Compound, Symmetry, Case, Theory, Result
Lu2ZnS4, Fd-3m, -, PW91, hole effective mass (harmonic mean over directions) 0.413 m0
Sc3LaN4, Cmmm, P-1-ordered, GGA-PBE, theoretical energy gap 0.00 eV